| formula | space group | case | method | remark | result | measured |
|---|---|---|---|---|---|---|
| Ra2GdWO6 | P-6m2 | - | r2SCAN+U | - | energy of formation -3.01 eV/atom | - |
| Sr2MnO3Cl | P4/nmm | - | r2SCAN meta-GGA | the magnetic order is undecided | net moment 0.57 μB/atom | - |
| Y2Cu6Zn11 | R-3m | - | r2SCAN meta-GGA | - | energy of formation -0.25 eV/atom | - |
| YCrSbO6 | C2 | - | r2SCAN+U | - | largest atomic moment 1.70 μB; magnetisation 0.21 T; lead of parallel spins over the best other order 1 meV per magnetic atom | - |
| rock salt silver chloride | - | - | r2SCAN meta-GGA | - | density 5.58 g/cm³; cohesive energy 2.73 eV/atom | density 5.55 g/cm³ (cerargyrite, 298 K), cohesive energy 127 kcal/mol (six-coordinate structure) |
| Rh2CoGe | I4/mmm | double counting: fixed, kelvin: 600 | PBEsol+DMFT at 600 K with a fixed double counting | - | magnetic ions' share of the states at the poorer edge of the gap by DMFT, taken as 0 if there is no gap or a wide band sets it 0.0 %; mean lasting moment of the Co atoms by DMFT 1.9 μB | - |
| chalcopyrite ZnSiP2 | I-42d | - | HSE06 hybrid DFT | - | calculated least direct gap 2.00 eV; density 3.38 g/cm³; energy above competing phases -145 meV/atom | smallest direct gap 2.98 eV (chalcopyrite, A transition, pseudodirect material), density 3.39 g/cm³ (X-ray) |
| LaCeOs4B4 | F222 | - | DFT (PBE) | - | calculated band gap 0.00 eV | - |
| KAgF2 | I4_1/amd | element: K, temperature: 600, vacancies: 2 | PET-MAD, by classical dynamics | an upper limit | log10 of K's tracer diffusion coefficient (or its upper limit) at 600 K with 2% of its sites empty, in dynamics under a universal potential -6.82 cm²/s; log10 of K's ionic conductivity (or its upper limit) at 600 K with 2% of its sites empty, in dynamics under a universal potential -2.19 S/cm | - |
| YRuGe | Pnma | - | r2SCAN meta-GGA | - | net moment 0.00 μB/atom | - |
| La2CeAs3 | P-3m1 | - | r2SCAN meta-GGA | - | energy of formation -1.81 eV/atom | - |
| Cs2SnGeI6 | I4/m | - | r2SCAN+rVV10 | - | density 4.65 g/cm³; energy above competing phases 14 meV/atom | - |
| Cs3InH6 | C2/m | compare: mixture | DFT (PBEsol) | - | volume in PBEsol 22.10 Å³ per atom; formation energy in PBEsol -0.128 eV per atom | - |
| lithium boron nitride (Li3BN2) | C2/m | - | r2SCAN+rVV10 | - | energy above competing phases 31 meV/atom; cohesive energy 4.41 eV/atom | - |
| PbLu2Se4 | Cmc2_1 | - | r2SCAN with spin-orbit coupling | - | Rashba coefficient of the conduction edge in r2SCAN 0.06 eV Å; share of the conduction edge's spins on one axis in r2SCAN 99 %; overall share of the conduction edge's spins on one axis in r2SCAN 99 %; valley splitting of the valence edge in r2SCAN 0.000 meV | - |
| Ti7CrFe8 | Pm-3m | - | DFT (PBEsol) | - | energy of formation -0.35 eV/atom | - |